Computed values

* Mg2Cd3Se3Te2 (R3m), -3.6% uniaxial strain along [0001], other dimensions held: r²SCAN energy difference ΔE with respect to the unstrained lattice 9.305 meV/atom, stress along the uniaxial loading direction (positive for tension) -2.745 GPa
* Mg₃BN₃ (#123), -1.2% [001] uniaxial strain: GGA-PBEsol energy difference ΔE with respect to the unstrained lattice 1.281 meV/atom, stress along the uniaxial loading direction (positive for tension) -3.081 GPa
* InGa3P3Sb (Pm), +2.25% shear strain between [010] and [100]: GGA-PBEsol energy difference ΔE with respect to the unstrained lattice 1.336 meV/atom, shear stress 0.821 GPa
* Cd₂STe (#115), +1.2% [100] uniaxial strain: DFT-LDA energy difference ΔE with respect to the unstrained lattice 0.555 meV/atom, stress along the uniaxial loading direction (positive for tension) 0.578 GPa
* cinnabar-type CdTe (#152), -0.5% [1-100] uniaxial strain: DFT-LDA energy difference ΔE with respect to the unstrained lattice -4.947 meV/atom, stress along the uniaxial loading direction (positive for tension) -0.182 GPa
* monoclinic CaGe₂O₅, -1% (001) biaxial strain: rigid-ion Morse (force field) energy difference ΔE with respect to the unstrained lattice 1.920 meV/atom, average in-plane stress (tensile positive) -2.642 GPa
* FrK₂F₃ (#164), uniaxial [0001] strain of +2.4%, laterally clamped: SG4 energy difference ΔE with respect to the unstrained lattice 1.038 meV/atom, stress along the uniaxial loading direction (positive for tension) 0.962 GPa
* thortveitite (Sc₂Si₂O₇) (#12), -1.2% (001) biaxial strain: GGA-PBEsol energy difference ΔE with respect to the unstrained lattice 2.463 meV/atom, average in-plane stress (tensile positive) -2.896 GPa
* Ruddlesden-Popper Sr2TiO4 (I4/mmm), +0.75% shear strain between [001] and [110]: PET-OMat-S (machine-learned potential) energy difference ΔE with respect to the unstrained lattice 0.180 meV/atom, shear stress 0.545 GPa
* HfO2 (Pca21), +0.5% uniaxial strain along [100]: GGA-PBEsol energy difference ΔE with respect to the unstrained lattice 0.274 meV/atom, stress along the uniaxial loading direction (positive for tension) 1.590 GPa
* MoSi2-type Ti₂Pd, uniaxial [100] strain of -2.25%, laterally clamped: EAM (force field) energy difference ΔE with respect to the unstrained lattice 4.092 meV/atom, stress along the uniaxial loading direction (positive for tension) -3.467 GPa
* TiCo₂Ga (#225), +1.5% (001) biaxial strain: SevenNet-l3i5 (machine-learned potential) energy difference ΔE with respect to the unstrained lattice 1.141 meV/atom, average in-plane stress (tensile positive) 1.123 GPa
* In₃GaN₂As₂ (#8), +1% (010) biaxial strain, out-of-plane dimension fixed: PET-MAD-S 1.6+D3(BJ) (machine-learned potential) energy difference ΔE with respect to the unstrained lattice 2.694 meV/atom, average in-plane stress (tensile positive) 2.122 GPa
* Rb₂TeS₂ (#36), +3% (001) biaxial strain, out-of-plane dimension fixed: GGA-PBEsol energy difference ΔE with respect to the unstrained lattice 7.594 meV/atom, average in-plane stress (tensile positive) 1.212 GPa
* cubic ZrN, [001]–[110] shear strain: +6.75%: HISS (remark: doubtful) energy difference ΔE with respect to the unstrained lattice 22.57 meV/atom
* LT-TiPtGe, -3% (110) biaxial strain: MACE-MPA-0 (machine-learned potential) energy difference ΔE with respect to the unstrained lattice 26.58 meV/atom, average in-plane stress (tensile positive) -8.236 GPa
* Cs₂VI₃F (#71), +1% [010] uniaxial strain: PET-OMat-S (machine-learned potential) energy difference ΔE with respect to the unstrained lattice 0.353 meV/atom, stress along the uniaxial loading direction (positive for tension) 0.304 GPa
* MgCdS₂ (#115), -3.6% (001) biaxial strain, out-of-plane dimension fixed: mBEEF energy difference ΔE with respect to the unstrained lattice 28.02 meV/atom, average in-plane stress (tensile positive) -5.187 GPa
* SrBiBS₄ (#12), -1.2% (100) biaxial strain: r²SCAN energy difference ΔE with respect to the unstrained lattice 1.744 meV/atom, average in-plane stress (tensile positive) -1.007 GPa
* HgMgSe2 (Pmc21), +1.2% biaxial strain in the (001) plane: vdW-DF3-opt1 energy difference ΔE with respect to the unstrained lattice 1.828 meV/atom, average in-plane stress (tensile positive) 0.899 GPa
* CdCuOS (#129), -1.5% (100) biaxial strain: r²SCAN (remark: doubtful) energy difference ΔE with respect to the unstrained lattice 2.035 meV/atom
* BaPbLu₄O₈ (#38), -3% (001) biaxial strain: GGA-PBEsol energy difference ΔE with respect to the unstrained lattice 18.79 meV/atom, average in-plane stress (tensile positive) -7.148 GPa
* LiTlS (P3m1), +1.12% shear strain between [0001] and [1-100]: r²SCAN energy difference ΔE with respect to the unstrained lattice 0.025 meV/atom, shear stress 0.025 GPa
* Sn₂Ge₃S₂Se₃ (#160), -2.25% [0001] uniaxial strain: DFT-LDA (remark: doubtful: it relaxed to a cell whose proportions differ from the given one's by over 8%) energy difference ΔE with respect to the unstrained lattice 1.615 meV/atom, stress along the uniaxial loading direction (positive for tension) -1.050 GPa
* Mg₃ZnO₄ (#221), -1.5% [111] uniaxial strain: GGA-PBEsol energy difference ΔE with respect to the unstrained lattice 2.238 meV/atom, stress along the uniaxial loading direction (positive for tension) -4.548 GPa
* cubic BaZrO₃, +1% [001] uniaxial strain: optB88-vdW energy difference ΔE with respect to the unstrained lattice 1.232 meV/atom, stress along the uniaxial loading direction (positive for tension) 2.566 GPa
* InAlN₂ (#156), -0.8% [1-100] uniaxial strain: r²SCAN energy difference ΔE with respect to the unstrained lattice 0.613 meV/atom, stress along the uniaxial loading direction (positive for tension) -1.779 GPa
* SiC (#65), [010]–[100] shear strain: +2.25%: vdW-DF3-opt1 energy difference ΔE with respect to the unstrained lattice 0.267 meV/atom, shear stress 0.278 GPa
* SnGe₇Si₄ (#1), -1.6% (001) biaxial strain: GGA-PBEsol energy difference ΔE with respect to the unstrained lattice 6.526 meV/atom, average in-plane stress (tensile positive) -2.965 GPa
* ScSbO₄ (#65), -0.8% [010] uniaxial strain: GGA-PBEsol energy difference ΔE with respect to the unstrained lattice 0.807 meV/atom, stress along the uniaxial loading direction (positive for tension) -2.366 GPa
* AlGa₂NAs₂ (#44), uniaxial [100] strain of +2.25%, laterally clamped: GAM energy difference ΔE with respect to the unstrained lattice 4.541 meV/atom, stress along the uniaxial loading direction (positive for tension) 3.377 GPa
* Li₃PTeSe₃ (#8), +0.75% (100) biaxial strain: BLYP energy difference ΔE with respect to the unstrained lattice 0.360 meV/atom, average in-plane stress (tensile positive) 0.338 GPa